DFT results

Compound & Symmetry & Case & Method & μ(Nb) in the lowest-energy state [Bohr magnetons] & ΔV$_{rel}$ (ground state) [Å³] & Closest Nb-C contact in the lowest-energy structure [Å] \\
\hline
tantalum hemicarbide & P$\bar{3}$m1 & vacancy-mediated migration of niobium, on Ta's site, paired with a vacancy of Ta & r²SCAN & 0 & -2.1 & 2.20 \\